1. a-GaZnO (Ga:Zn = 1:5), O atom (bonded to 1 Ga and 2 Zn; 3.94 Å from the defect) at an O vacancy holding one H (charge -1; as H on metal; the missing O was bonded to 4 Zn; nearest metals Zn at 1.6 Å, Zn at 1.8 Å, Zn at 1.8 Å, Zn at 2.5 Å and Zn at 3.4 Å): HSE06 on r²SCAN geometries (remark: such values missed their lab check; a learned potential made the glass; metals trap two of the electrons, and in HSE06 such forms are almost never as stable as charge +1) ¹⁷O NMR quadrupolar coupling parameter C_Q -4.93 MHz
2. a-InZnO (In:Zn = 1:1), In atom (neighbours O at 2.04, 2.04, 2.10, 2.20 and 2.59 Å; nearest metal Zn at 3.00 Å; 2.74 Å from the defect) at an O vacancy (charge +2; the missing O was bonded to 4 In; nearest metals In at 2.6 Å, In at 2.7 Å, In at 2.7 Å, In at 2.8 Å and Zn at 3.4 Å): r²SCAN (remark: such values missed their lab check, which had only other elements; a learned potential made the glass; includes a lasting rearrangement of the glass) ¹¹⁵In quadrupole coupling C_Q (eQV_zz/h) 303 MHz, electric-field-gradient (EFG) asymmetry η 0.46